First-principles data

Q: What does r2SCAN give for Mg3AuIn2 (space group P4/mmm)?
A: The density of states within about 0.2 eV of the Fermi level is 0.331 states/eV per atom.

Q: What does r2SCAN+rVV10 give for Ga2Sc2YN5 (space group I4/mmm) (in the YSc2In2N5 lattice)?
A: The density of states within about 0.2 eV of the Fermi level is 0.028 states/eV per atom.